DFT results

formula, case, theory, remark, result
"reconstructed, initially bare β-Ga₂O₃(010) surface with 0.7 HCl/nm² adsorbed", 1.37 nm² supercell, HSE06//r²SCAN+rVV10, "a rebuilt layer, which a real surface needn't reach", "E_HOMO of the slab's top half (vs. vacuum level) -8.15 eV; lowest unoccupied eigenvalue of the upper half of the slab, aligned to the vacuum level -4.09 eV"
anatase TiO₂, "nitrogen–aluminum defect pair (N_O–Al_Ti), minimum-energy configuration at every charge state", DFT-r2SCAN, the pair may not be bound; not checked against measurements, "relaxation volume ΔV_rel of the -2 charge state, Fermi energy at the valence band edge -1.6 Å³; relaxation volume at charge -2, Fermi level at the bottom of the conduction band -0.5 Å³; biaxial strain coefficient of the formation energy ((001) plane, tensile strain positive) in charge state -2, Fermi energy at the valence-band maximum -120 meV/%; minimum ∂E_form/∂ε over orientations, uniaxial tension along [100] with lateral relaxation, charge state -2, Fermi level at Ev -70 meV/%; formation energy change per unit tensile strain under [100] uniaxial stress, highest value over orientations, q = -2, EF at the valence band maximum -27 meV/%"
gaseous BMe2(OAc), name: (acetato)dimethylborane, PBE0-D3(BJ)//ωB97X-D3(BJ), not checked against measurements; the ion is at best metastable, VDE (anion) 1.07 eV
solution-phase equilibrium C₇H₅N₂⁻ + [Zn(H₂O)₆]²⁺ ⇌ [Zn(C₇H₆N₂)(OH)(H₂O)₂]⁺ + 3 H₂O (solvent: water), "ligand, in any protonation state: benzimidazole", ωB97M-V/SMD//B3LYP-D4 with 12 explicit outer waters, this method missed its lab check; the method's mean absolute error on like measurements is 1.8 log units, log K for binding at 25 °C 9.6; ΔG°_rxn(25 °C) -54.5 kJ/mol